Simulation summary

Mg3Cu2ZnSi2 (P3m1) by DFT (r2SCAN) -> mass per unit volume 4.125 g/cm^3, mean nearest-neighbour (NN) spacing 2.536 Å, a 4.094 Å, cell length c 8.916 Å, Cu-site bond length averaged over the 3 nearest neighbours 2.386 Å
Ca2AlNbO6 (Fm-3m) by hybrid DFT (HSE06) -> mass per unit volume 4.383 g/cm^3, mean nearest-neighbour (NN) spacing 2.050 Å, a 7.655 Å, mean bond length at the Ca site for 12-fold coordination 2.707 Å